DFT results

TaWAl10 [P312], neutral Al vacancy (site 1 of 5), 36-atom cell, from the pure elements by PW91 (remark: doubtful: it includes the strain energy of another functional's geometry) => defect formation energy 1.94 eV
B2AsSb [R3m], neutral As vacancy, 28-atom cell, from the pure elements by PBEsol => defect formation energy 5.64 eV